Simulation summary

Crystal	Space group	Case	Method	Remark	Ionization potential (IP) [eV]
cubic calcium fluorotitanate	Fm-3m	(001) face, film thickness 12.3 Å	PBEsol	-	9.26
tetragonal CsBr<sub>2</sub>	I4/mmm	(110) face, film thickness 3.4 Å	HISS+SOC	-	6.43
BaV2F6	P-31m	(10-11) surface, 14.3 Å film	PBEsol	not the ground state	2.49
Ca2MgO3	P-3m1	(11-20) surface, 4.9 Å film	r2SCAN+D3(BJ)	-	3.76
tetragonal Cs<sub>2</sub>CuAuCl<sub>2</sub>Br<sub>4</sub>	I4/mmm	(100) face, film thickness 14.9 Å	HSEsol	-	6.59
NpI3	Cmcm	sheet, 2 layers	rVV10+SOC	-	4.87
orthorhombic Pb<sub>5</sub>Se<sub>4</sub>Te	Immm	(010) face, film thickness 9.3 Å	PBEsol	-	4.47
orthorhombic rubidium triiodide	Pnma	(010) face, film thickness 13.1 Å	HISS	-	6.84
Zn2PAt	I-42d	(110) surface, 6.3 Å film	HSE06	-	6.49
monoclinic LaAuO<sub>3</sub>	P2<sub>1</sub>/m	(100) face, film thickness 3.8 Å	HSE06	-	5.06
tetragonal K<sub>2</sub>CdGeSe<sub>4</sub>	I-4	(100) face, film thickness 3.8 Å	HISS	-	6.01
monoclinic Sn<sub>2</sub>Te<sub>5</sub>	C2/m	(010) face, film thickness 10.7 Å	r2SCAN	-	4.69
Na<sub>2</sub>Tl<sub>3</sub>Br<sub>5</sub>	-	film with its surfaces parallel to the (100) planes, film thickness ~13 Å, plane indexed on the ordered lattice, Cs replacing the outermost Tl atoms	PBEsol	-	4.74
CaO<sub>4</sub>Cl<sub>2</sub>	-	neutral vacancy on the chlorine sublattice in a sheet, 28 atoms per supercell	r2SCAN	doubtful	4.36
monoclinic lead hafnium oxide	P2<sub>1</sub>/m	(010) face, film thickness 8.6 Å	HSE06	-	5.86
rhombohedral Cd<sub>3</sub>Hg<sub>2</sub>SeTe<sub>4</sub>	R3m	(11-20) face, film thickness 4.5 Å	r2SCAN+D3(BJ)-ATM	-	5.47
SrIrGaO6	P312	(11-20) surface, 5.1 Å film	LDA	-	6.18
Ba2PdPH	P21/m	(010) surface, 8.8 Å film	r2SCAN	-	2.58
monoclinic CdGePAs	Cc	(010) face, film thickness 8.2 Å	LDA	-	5.34
tetragonal cerium fluorosulfide	P4/nmm	(001) face, film thickness 13.8 Å	HSE06	-	6.62
monoclinic RuFeP<sub>4</sub>	P2/m	(110) face, film thickness 9.7 Å	HSE06	-	5.10
rhombohedral CuIrS<sub>2</sub>	R-3m	(11-20) face, film thickness 14.3 Å	PBEsol	-	5.21
Sc4S5Se	C2/m	(010) surface, 3.7 Å film	rev-vdW-DF2	-	6.24
monoclinic SrCa<sub>4</sub>S<sub>5</sub>	C2/m	(100) face, film thickness 5.8 Å	LDA	-	4.33
rhombohedral KTlO<sub>2</sub>	R-3m	(11-20) face, film thickness 6.9 Å	LAK	-	4.85
monoclinic VAlO<sub>3</sub>	P2<sub>1</sub>/m	(110) face, film thickness 10.4 Å	r2SCAN+D3(BJ)-ATM	not the ground state	4.93
hexagonal SnGe	P6<sub>3</sub>mc	(10-10) face, slab thickness 11.2 Å, H-passivated	r2SCAN	-	4.57
SrGe<sub>2</sub>I<sub>6</sub>	-	neutral vacancy on the iodine sublattice (next to 1 Ge and 2 Sr) in a sheet, 27 atoms per supercell	GAM	doubtful	4.62
perovskite calcium metaplumbate	-	(100) face, film thickness 8.9 Å	LDA	-	6.29
tetragonal KCaAs	P4/nmm	(100) face, film thickness 10.1 Å	HSE03	-	3.44
tetragonal K<sub>2</sub>CuO<sub>2</sub>	I4/mmm	(100) face, film thickness 7.7 Å	HSE06	-	3.11
rhombohedral Cd<sub>3</sub>Zn<sub>2</sub>SeTe<sub>4</sub>	R3m	(11-20) face, film thickness 8.8 Å	rev-vdW-DF2	-	5.37